## β-Ga2O3(010) slab with a fluorinated surface holding 11.6 F per nm², ligand transfer F* + SiCl(CH3)3 → Cl* + SiF(CH3)3, which hands Cl to a top Ga atom (originally bonded to 3 F and 2 O), 1.37 nm² cell
r²SCAN+rVV10 results
remark: the surface is metastable, as it has a lower form
new Cl–Ga bond length in the product: 2.35 Å